PET-MAD-S 1.6 (machine-learned potential) predicts that cubic Cu4Si [Im-3m] (remark: without LO-TO splitting) has a highest-frequency Γ mode without LO–TO splitting of 415 cm^-1.
PET-OMAD-S (machine-learned potential) gives TiVC [Cm] a lowest Γ-point phonon frequency excluding acoustic modes (imaginary reported as negative) of 167.9 cm^-1.
PBEsol predicts that rhombohedral CuNiSi4 [R-3m] (remark: without LO-TO splitting) has a highest-frequency Γ mode without LO–TO splitting of 352 cm^-1.
HSE06 predicts that tetragonal Al4NP2Sb [P-4m2] (+1.6% biaxial strain in (110), no Poisson relaxation) has a calculated direct band gap of 0.768 eV, an E_strain of 6.185 meV/atom and an average in-plane normal stress (+ tensile, − compressive) of 3.159 GPa.
r2SCAN gives trigonal N5RuTa3V [P3m1] a DOS within ~0.2 eV of EF of 0.387 states/eV per atom.
r2SCAN gives orthorhombic CHf3O2 [Immm] (ε_biax = -2% in the (001) plane) a DOS within ~0.2 eV of EF of 0.254 states/eV per atom, an E_strain of 13.26 meV/atom and an average in-plane normal stress (+ tensile, − compressive) of -9.373 GPa.
HSE06 gives tetragonal Cl4Rb2Zn [I4/mmm] (with the lattice vectors of Rb2CdCl4) a calculated direct band gap of 5.027 eV.
PBEsol+D3 gives tetragonal Al2As2GaP [I-4m2] a directional harmonic mean hole mass ⟨1/mh*⟩⁻¹ of 0.227 m₀.
PBEsol gives tetragonal Al2AuNb [P4/mmm] a lowest Γ-point phonon frequency excluding acoustic modes (imaginary reported as negative) of 84.97 cm^-1.
HISS predicts that Sr2WCO6 [P-1] (remark: without LO-TO splitting) has a highest-frequency Γ mode without LO–TO splitting of 863 cm^-1.
GAM gives trigonal F6FeLi [P312] (with the lattice vectors of LiRuF6) a calculated band gap Eg of 1.4 eV.
optB86b-vdW gives tetragonal Co2FeNPd [P4/mmm] a cell volume per atom of 11 A^3/atom.